Task: estimate the ωB97M-V without VV10//ωB97X-D3(BJ) result for gaseous Mo(CO)5(thf) (name: pentacarbonyl(tetrahydrofuran)molybdenum) (remark: not checked against measurements).
Answer: mean static electronic polarizability 26.0 Å³

Q: What does ωB97M-V without VV10//ωB97X-D3(BJ) give for gaseous Mn(OH)(hfac) (name: (hexafluoroacetylacetonato)(hydroxo)manganese) (remark: not checked against measurements)?
A: The mean static electronic polarizability is 15.5 Å³.

Task: estimate the ωB97M-V without VV10//ωB97X-D3(BJ) result for gaseous Fe(OAc)3 (name: tris(acetato)iron) (remark: not checked against measurements).
Answer: mean static electronic polarizability 18.0 Å³

Q: What does ωB97M-V without VV10//ωB97X-D3(BJ) give for gaseous TiCl3(hmds) (name: (bis(trimethylsilyl)amido)trichlorotitanium) (remark: not checked against measurements)?
A: The mean static electronic polarizability is 30.5 Å³.

Q: What does ωB97M-V without VV10//ωB97X-D3(BJ) give for gaseous Pt(OH)(acac) (name: (acetylacetonato)(hydroxo)platinum) (remark: not checked against measurements)?
A: The mean static electronic polarizability is 17.0 Å³.

Q: What does ωB97M-V without VV10//ωB97X-D3(BJ) give for gaseous AsMe2(NEt2) (name: (diethylamino)dimethylarsine) (remark: not checked against measurements)?
A: The mean static electronic polarizability is 17.5 Å³.

Task: estimate the ωB97M-V without VV10//ωB97X-D3(BJ) result for gaseous TeCl(OSiMe3) (name: chloro(trimethylsiloxo)tellurium) (remark: not checked against measurements).
Answer: mean static electronic polarizability 17.5 Å³

Q: What does ωB97M-V without VV10//ωB97X-D3(BJ) give for gaseous Hf(GeH3)(NMe2)3 (name: tris(dimethylamido)(germyl)hafnium) (remark: not checked against measurements)?
A: The mean static electronic polarizability is 27.7 Å³.